At the RPBE//rev-vdW-DF2 level, the elementary step CH2C(CH2)OH* + * → CH2C(CH2)O* + H* on Cu(111) (remark: not checked against measurements) shows a reaction energy with each species adsorbed separately of 0.27 eV.
According to optB88-vdW//rev-vdW-DF2, the reaction CH3CNHC* → CH3CNC* + H* on Ru(10-15) (remark: not checked against measurements) has a reaction energy with each species adsorbed separately of -0.05 eV.
At the RPBE//rev-vdW-DF2 level, on Mo(110), the step BHOC(CH3)(CHC(CH3)(O))(a) → acac(a) + BH(a) (acac: acetylacetonate) (remark: not checked against measurements) shows a reaction energy with each species adsorbed separately of -0.14 eV.
At the rev-vdW-DF2//r2SCAN+rVV10 level, the reaction [C6H6N]* + MoO2Br2 → Br* + [C6H6N]MoO2Br at a full inhibitor layer of aniline (bound by aniline → C6H6N* + ½ H2; 4.5 per nm²) on bare TiN(100) (1.78 nm² cell) (remark: not checked against measurements; other bonds change too) shows an overall energy change of reaction from isolated reactants to isolated products of 0.81 eV.
At the optB88-vdW//rev-vdW-DF2 level, SiHCl* → SiH* + Cl* on the Si-terminated CoSi2(111) surface (remark: not checked against measurements) shows a reaction energy with each species adsorbed separately of 0.21 eV.
At the ωB97M-V//r2SCAN+rVV10 level, the reaction Ru(acac)2(CO)2 → Ru(acac)2(CO)* + CO (Ru(acac)2(CO)2 = bis(acetylacetonato)dicarbonylruthenium) at a full inhibitor layer of bis(dimethylamino)dimethylsilane (bound by SiMe2(NMe2)2 + H* → SiC4H12N* + C2H7N; 2.1 per nm²), less one molecule per cell, on a-SiO2 slab with 4.1 surface OH per nm² (1.45 nm² cell) (remark: not checked against measurements; one patch of a glass that a learned potential made; the reference layer relaxed to a lower form; the slab has a lower form) shows a ΔE_rxn (separated reactants → adsorbed products) of -0.07 eV and an overall energy change of reaction from isolated reactants to isolated products of 0.19 eV.
According to r2SCAN+rVV10, the reaction MoCl5 → MoCl4* + Cl* at a full inhibitor layer of hexanethiol (bound by HexSH + OH* → C6H13S* + H2O; 4.5 per nm²) on a-Al2O3 slab with 7.2 surface OH per nm² (1.11 nm² cell) (remark: not checked against measurements; a surface atom is drawn up, over an unknown barrier; one patch of a glass that a learned potential made; the slab has a lower form) has a ΔE_rxn (separated reactants → adsorbed products) of 0.73 eV.
At the optB88-vdW//rev-vdW-DF2 level, the reaction Al(N(CH3)2)2(EtCp)* → Al(N(CH3)2)2* + (EtCp)* on Al/Co-terminated CoAl(110) (remark: this method puts whole depositions too far uphill) shows a reaction energy with each species adsorbed separately of -0.27 eV.
At the rev-vdW-DF2//r2SCAN+rVV10 level, the reaction Si-H* + SiH2(NEt2)2 → Si-SiH2(NEt2)* + HNEt2 (ligand exchange on a hydrogen-ended surface) on Si(100)-(2×1), with one H on each dimer atom (1.18 nm² cell) (remark: not checked against measurements; the by-product is still bonded) shows a product-complex energy relative to the separated reactants (products adsorbed, not yet desorbed) of 0.09 eV and an energy of desorption of the gaseous product of -0.01 eV.
At the r2SCAN+rVV10//rev-vdW-DF2 level, the step Ni(CH3N(CH2)CH2CH2N(CH3)CH3)* → Ni* + CH3N(CH2)CH2CH2N(CH3)CH3* on the (111) face of NiSi, Ni/Si-terminated (remark: this method puts whole depositions too far uphill) shows a reaction energy with each species adsorbed separately of 0.45 eV.
At the rev-vdW-DF2//r2SCAN+rVV10 level, the etch step *ReF3 + *F → ReF4(g) (the Re is an adatom, and takes F from the terrace) on Re(0001) with 3.8 F per nm² on its terrace (1.05 nm² cell) (remark: not checked against measurements) shows a reaction energy with the product kept adsorbed in its lowest-energy geometry found of 0.21 eV.
According to rev-vdW-DF2, the reaction Rh(hfac)* + H* → Rh* + Hhfac* on Rh(211) (Hhfac: hexafluoroacetylacetone (enol), hfac: hexafluoroacetylacetonate) (remark: this method puts whole depositions too far uphill) has a reaction energy with each species adsorbed separately of 0.16 eV.